trigonal CdSe (space group P3221)
functional: rVV10
enthalpy of formation: -0.5 eV/atom
experimental value: CdSe (P63mc): formation enthalpy -144.8 kJ/mol

monoclinic InGa2BSb4 (space group Pm)
functional: rMS-RPBEl
remark: doubtful: it includes the strain energy of another functional's geometry
enthalpy of formation: 0.1 eV/atom

Sr2CaPt3Si6 (space group C2/m)
functional: HSE06
enthalpy of formation: -0.8 eV/atom

orthorhombic Ag2CuSn (space group Imm2)
functional: WC
remark: doubtful: it includes the strain energy of another functional's geometry
enthalpy of formation: 0.1 eV/atom

CrTaF6 (space group Fm-3m)
functional: r²SCAN
enthalpy of formation: -3.0 eV/atom

Cd3HgZn3Te7 (space group R3m)
functional: PET-MAD-S 1.6 (machine-learned potential)
enthalpy of formation: -0.5 eV/atom

tetragonal Pt5AgSi (space group P4/mmm)
functional: MS-PBEl
enthalpy of formation: -0.3 eV/atom

CaPbTe2 (space group P4/mmm)
functional: MS-PBEl
enthalpy of formation: -1.0 eV/atom

Ca2CoNi2 (space group C2/m)
functional: LDA
remark: not the ground state; doubtful: it includes the strain energy of another functional's geometry
enthalpy of formation: -0.1 eV/atom

CsBa2TaO5 (space group Immm)
functional: MACE-MPA-0 (machine-learned potential)
enthalpy of formation: -2.8 eV/atom

tetragonal ZnHfN2 (space group I41/amd)
functional: AM05
remark: doubtful: it includes the strain energy of another functional's geometry
enthalpy of formation: -1.2 eV/atom

cubic ZnNiSb (space group F-43m)
functional: PBEsol
enthalpy of formation: -0.2 eV/atom